[r2SCAN meta-GGA] orthorhombic Na5YO4 (space group Immm): atomic volume = 14.2 Å³ per atom